Calculated properties

1. Hf3Ni2Cu [Cmmm]: r2SCAN states at the Fermi level per eV per atom of its element (Hf 5d) 1.13, states at the Fermi level per eV per atom of its element (Ni 3d) 0.56, states at the Fermi level per eV per atom of its element (Cu 3d) 0.16
2. tetragonal IrScGe [P4/nmm]: r2SCAN states at the Fermi level per eV per atom of its element (Sc 3d) 0.49, states at the Fermi level per eV per atom of its element (Ir 5d) 0.15, states at the Fermi level per eV per atom of its element (Ge 4s) 0.004, states at the Fermi level per eV per atom of its element (Ge 4p) 0.19
3. cubic Ga₃RhY [Pm3̄m]: r2SCAN states at the Fermi level per eV per atom of its element (Y 4d) 0.52, states at the Fermi level per eV per atom of its element (Rh 4d) 0.67, states at the Fermi level per eV per atom of its element (Ga 4s) 0.063, states at the Fermi level per eV per atom of its element (Ga 4p) 0.25
4. monoclinic CuTa₅ [C2/m]: r2SCAN states at the Fermi level per eV per atom of its element (Ta 5d) 0.74, states at the Fermi level per eV per atom of its element (Cu 3d) 0.17
5. hexagonal Ag₃Ni₂La [P6/mmm]: r2SCAN states at the Fermi level per eV per atom of its element (La 5d) 0.59, states at the Fermi level per eV per atom of its element (La 4f) 0.044, states at the Fermi level per eV per atom of its element (Ni 3d) 0.29, states at the Fermi level per eV per atom of its element (Ag 4d) 0.049
6. La2YMgO [P4/mmm]: r2SCAN+rVV10 states at the Fermi level per eV per atom of its element (La 5d) 1.25, states at the Fermi level per eV per atom of its element (La 4f) 0.11, states at the Fermi level per eV per atom of its element (Y 4d) 0.93, states at the Fermi level per eV per atom of its element (O 2p) 0.041
7. Sc6BiSb3As2 [C2/m]: r2SCAN states at the Fermi level per eV per atom of its element (As 4p) 0.056
8. monoclinic SnPd₄Sc [C2/m]: r2SCAN states at the Fermi level per eV per atom of its element (Sc 3d) 0.67, states at the Fermi level per eV per atom of its element (Pd 4d) 0.25, states at the Fermi level per eV per atom of its element (Sn 5s) 0.083, states at the Fermi level per eV per atom of its element (Sn 5p) 0.55